Simulation summary

Formula  System  Theory  Remark  Adsorption energy E_ads of the reactant (negative = exothermic) [eV]  ΔE from infinitely separated reactants to infinitely separated products [eV]  Reaction energy from isolated reactants to adsorbed products (before desorption) [eV]  Energy of desorption of the volatile reaction product [eV]
NH₂- and H-passivated Si(100)-2×1 with one of each per dimer, lined up on opposite sides of the dimer row  reaction N-H* + Si2Cl6 → N-Si(SiCl3)Cl2* + HCl (first ligand exchange; SiCl3 = trichlorosilyl), computational cell spanning 1.18 nm^2  HSE06-D3(BJ)//r2SCAN+rVV10  not checked against measurements  -0.86  -0.42  -1.24  0.81